Simulation summary

Calculations on ordered AgAl0.25In0.75 (space group P-6m2) with DFT (PBE) yield a density ρ of 8.171 g/cm^3, an average nearest-neighbor distance of 2.892 Å, a unit-cell edge length a of 6.444 Å, a lattice constant c of 4.538 Å, an Al–neighbour distance averaged over the 12 closest atoms of 3.030 Å and an In–neighbour distance averaged over the 12 closest atoms of 3.096 Å. With DFT (PBE), we obtain for a neutral missing In atom (v_In) (next to 1 As and 3 Sb) in In4BAs2Sb3 (space group Cm) (30-atom supercell) a density of states N(E) averaged over approximately EF ± 0.4 eV of 0.229 states/eV per atom. Calculations on a Se atom occupying an As lattice site (Se_As) in ordered Ga0.5In0.5As0.5Sb0.5 (space group R3m) (substituted fraction x = 1/7) with DFT (PBE) yield a unit-cell edge length a of 4.428 Å, a lattice constant c of 21.59 Å, a mean dopant-site bond length (CN = 4) of 2.776 Å and a relative change in volume per atom of 1.549 %. With PBE0@PBE, we obtain for the (010) surface of Al4PAs3 (space group Cm) (4.0 Å film) a computed Eg (direct) of 3.665 eV. With HSE06 hybrid DFT, we obtain for the (010) surface of PbTe (space group P63/mmc) (15.5 Å film) an ionisation energy of 4.98 eV. In experiments on PbTe (Fm-3m), the ionisation energy is 5 eV (sum of gap and electron affinity). With DFT (PBE), we obtain for Ga5As4Sb (space group R3m) (remark: without LO-TO splitting) an ω_max(Γ) of 257 cm^-1. Calculations on neutral interstitial H (H_i) in hexagonal hafnium diboride (biaxially strained by +1.6% in the (0001) plane, cell of 24 atoms) with DFT (PBE) yield a density of states N(E) averaged over approximately EF ± 0.4 eV of 0.130 states/eV per atom. Calculations on AgRhO2 (space group P63/mmc) with MACE-MPA-0+D3(BJ) (machine-learned potential) yield a cell volume per atom of 12.9 Å^3/atom. Calculations on ordered Hf0.5Ti0.5VO4 (space group Pm) with DFT (PBE) yield a computed bandgap energy of 0.00 eV. Calculations on a (100)-oriented Nb2CN surface (space group Imm2) (7.5-Å-thick slab) with r2SCAN meta-GGA yield a work function φ of 4.01 eV. Calculations on a (11-20)-oriented ordered Hg0.5Zn0.5Se0.5Te0.25S0.25 surface (space group R3m) (8.6-Å-thick slab) with DFT (PBE) yield an average nearest-neighbor distance of 2.480 Å, a vertical distance between the film's topmost and bottommost nuclei of 7.150 Å and a closest atom–atom distance of 2.318 Å. Calculations on a Sb atom occupying a Se lattice site (Sb_Se) in a sheet of W3S4Se2 (Sb doping level: 12.5%) with r2SCAN meta-GGA (remark: doubtful) yield a work function φ of 5.82 eV. Calculations on a (110)-oriented B2 cesium chloride surface (8.6-Å-thick slab) with DFT (PBEsol) yield an average nearest-neighbor distance of 3.490 Å, a vertical distance between the film's topmost and bottommost nuclei of 5.675 Å and a closest atom–atom distance of 3.489 Å. Calculations on a (010)-oriented Hf2ZrMoC4 surface (space group C2/m) (4.9-Å-thick slab) with DFT (PBE) yield an average nearest-neighbor distance of 2.164 Å, a vertical distance between the film's topmost and bottommost nuclei of 3.365 Å and a closest atom–atom distance of 2.042 Å. With PBE+D4, we obtain for a (100)-oriented Ga2NP surface (space group Pmn21) (7.0-Å-thick slab) (remark: doubtful: it includes the strain energy of another functional's geometry) a γ_surf of 0.84 J m-2. Calculations on a (001)-oriented sodium thallide surface (space group Fd-3m) (11.2-Å-thick slab) with DFT (PBEsol) yield an average nearest-neighbor distance of 3.234 Å, a vertical distance between the film's topmost and bottommost nuclei of 10.07 Å and a closest atom–atom distance of 3.168 Å. Calculations on a (001)-oriented ZrSi2-type hafnium digermanide surface (7.5-Å-thick slab) with DFT (PBEsol) yield a γ_surf of 1.36 J m-2. With DFT (PBEsol), we obtain for the (100) surface of Ba2ZrS4 (space group I4/mmm) (12.3 Å film) an average nearest-neighbor distance of 2.658 Å, a vertical distance between the film's topmost and bottommost nuclei of 10.46 Å and a closest atom–atom distance of 2.389 Å. With r2SCAN meta-GGA, we obtain for a neutral missing N atom (v_N) (site 2 of 2) in phenacite-type germanium nitride (28-atom supercell) (remark: doubtful: the moment doesn't fit the electron count, so bands are partly filled on this k-mesh) a total spin magnetic moment of the cell of 0.555 μB and a largest local spin magnetic moment μ_spin of 0.075 μB. With PET-OMAD-S (machine-learned potential), we obtain for ordered Zr0.5Ti0.5WC2 (space group C2/m) a G_VRH of 177.7 GPa, an isotropic Young's modulus in the Voigt–Reuss–Hill (VRH) scheme of 441.0 GPa, a polycrystalline Poisson's ratio ν (Hill average) of 0.241, a longitudinal wave velocity of the polycrystalline aggregate of 6.951 km/s, an isotropic aggregate VS of 4.061 km/s and a θD from the mean sound velocity of 608.7 K. Calculations on a (11-20)-oriented w-aluminum nitride surface (9.4-Å-thick slab) with DFT (PBEsol) yield an average nearest-neighbor distance of 1.844 Å, a vertical distance between the film's topmost and bottommost nuclei of 7.776 Å and a closest atom–atom distance of 1.792 Å. With PET-OMat-S (machine-learned potential), we obtain for ZnIn3Se3S (space group Pm-3m) a formation energy from the elements of -0.42 eV atom⁻¹. Calculations on a neutral missing Nb atom (v_Nb) in ordered LiTa0.5Nb0.5O3 (space group R3) (40 atoms per supercell, pure elements as reference) with RPBE (remark: doubtful: it includes the strain energy of another functional's geometry) yield a defect formation enthalpy ΔHf of 16.52 eV. With DFT (PBEsol), we obtain for a neutral missing Ti atom (v_Ti) (site 1 of 2) in NZP-type CaTi4P6O24 (35 atoms per supercell, pure elements as reference) a defect formation enthalpy ΔHf of 17.22 eV. With PET-OMAD-S (machine-learned potential), we obtain for V10B4PbSi (space group I422) a bulk modulus of 195 GPa. Calculations on CaZnCu4 (space group Cmmm) with revPBE (remark: doubtful: it includes the strain energy of another functional's geometry) yield a CaZn5–CaCu5 mixing energy (P6/mmm endmembers as reference) of -23.99 meV per atom. Calculations on LiCa3MgB3N6 (space group R-3m) with DFT-LDA yield a hole effective mass (harmonic mean over directions) of 0.799 m0. Calculations on Ag4AuCuSn6 (space group R-3) with PET-OMAD-S (machine-learned potential) yield a G_VRH of 17.16 GPa, an isotropic Young's modulus in the Voigt–Reuss–Hill (VRH) scheme of 47.75 GPa, a C11 of 87.89 GPa, a C12 of 72.58 GPa, a C13 of 53.87 GPa and a C33 of 125.2 GPa. With MACE-MPA-0 (machine-learned potential), we obtain for a S atom occupying a P lattice site (S_P) in Al2NP (space group R-3m) (substituted fraction x = 1/7) a substitution energy E_sub of -0.85 eV. Calculations on a neutral missing Sn atom (v_Sn) (site 3 of 3) in ordered Sn0.25Si0.25Ge0.5 (space group P3m1) (36-atom supercell) with DFT (PBE) yield a computed HOMO-LUMO energy gap ΔEHL of 0.000 eV. Calculations on a (100)-oriented hafnium oxide surface (space group Pca21) (10.4-Å-thick slab) with DFT (PBE) yield an ionisation energy of 7.13 eV. Calculations on a neutral P-on-Lu antisite in zircon-type LuPO4 (space group I41/amd) (36-atom cell) with DFT (PBEsol) yield an avg. 1NN radial relaxation around the defect (+ outward, − inward) of 0.008 Å and a displacement d_max of the most displaced host atom of 0.276 Å.